DFT results

Task: estimate the optB88-vdW//r2SCAN+rVV10 result for the reaction MoCl5 → MoCl4* + Cl* at a full inhibitor layer of ethanol (bound by EtOH + OH* → C2H5O* + H2O; 5.9 per nm²) on a-HfO₂ slab with 6.7 surface OH per nm² (1.19 nm² surface unit cell) (remark: not checked against measurements; from a constrained structure, not a true saddle; one patch of a glass that a learned potential made).
Answer: TS energy relative to separated reactants 0.66 eV, transition-state energy relative to the adsorbed state 1.57 eV and change in transition-state energy on inhibition, inhibited minus uninhibited, most favourable site on each surface 3.02 eV

Task: estimate the r2SCAN+rVV10 result for MoO2Cl2 adsorbed on a full inhibitor layer of 2,2,6,6-tetramethyl-3,5-heptanedione (enol) (bound by Hthd + OH* → C11H19O2* + H2O; 1.8 per nm²), less one molecule per cell, on a-Al₂O₃ slab with 7.2 surface OH per nm² (1.11 nm² surface unit cell) (remark: one patch of a glass that a learned potential made; the slab has a lower form).
Answer: d_min(Cl_molecule–H_surface) 2.34 Å, d_min(O_molecule–H_surface) 1.88 Å, d_min(Mo_molecule–O_surface) 2.09 Å, precursor Mo height above the top non-hydrogen atom of the undisturbed layer -2.3 Å and sum of the Bader net atomic charges over the adsorbed molecule -0.21 e